Computed values

Sc2Ta2W3Re2 (space group P-3m1), (0001) surface
functional: r2SCAN+rVV10
E_vac − EF: 2.99 eV